Within r²SCAN, Zr6MoTe2 (P-62m, no. 189) is found to have a formation energy per atom of -0.49 eV/atom.
Within HSE, Cs2KFeCl6 (Fm-3m, no. 225) is found to have a largest sphere-integrated Fe moment magnitude of 4.13 μ_B.
Within r²SCAN + SOC, C17H13N3O (P-1, no. 2) is found to have a valence-band spin splitting of 0.00 meV, a valence-band spin-splitting constant of 0.00 eV Å, a conduction-electron spin splitting of 0.00 meV and a conduction-band spin-splitting constant α of 0.00 eV Å.
Within r²SCAN, Zr4TaRu5 (P4/mmm) is found to have a first-neighbor distance r(Ta–Ru) of 2.74 Å and a first-neighbor distance r(Zr–Ru) of 2.80 Å.
MnFe7(PO4)8 (Pm) was studied in r²SCAN+U, where its cell volume per atom equals 11.5 Å3/atom.
Within r²SCAN+rVV10, C6H11N3O6 (P-1) is found to have an energy above hull (E_hull) of 327 meV atom⁻¹, an atomisation energy per atom of 4.42 eV/atom and a mass per unit volume of 1.63 g/cm3.
YScAu2Ga2 (P-3m1) was studied in r²SCAN, where its unscreened Drude plasma frequency ħω_p equals 4.32 eV, its minimum unscreened plasma energy over polarizations equals 4.18 eV, its lowest bulk plasmon energy equals 13.19 eV, its total solar absorptance of an opaque surface equals 46 %, its luminous transmittance of a 10 nm thick film equals 29 % and its width of the hyperbolic frequency range equals 0.00 eV.
Ni6GeSe2 (I4mm, no. 107) was studied in r²SCAN, where its n(Se 4p) per atom summed over filled states equals 4.5 and its band center ε_4p − E_F of occupied Se states equals -5.22 eV.